Computed values

Formula, Symmetry, System, Functional, Distance from Pd to O (the 3 nearest O) [Å], Stretching force constant between Pd and O (the 3 nearest O) [eV/Å²], Distance from Pd to O (the 4th nearest O) [Å], Stretching force constant between Pd and O (the 4th nearest O) [eV/Å²], Distance from Pd to O (the 5th to 6th nearest O) [Å], Stretching force constant between Pd and O (the 5th to 6th nearest O) [eV/Å²]
β-Ga2O3, C2/m, "Pd on Ga's site, octahedral Ga site, charge +1", r²SCAN, 1.99, 11.3, 1.99, 11.0, 2.03, 8.8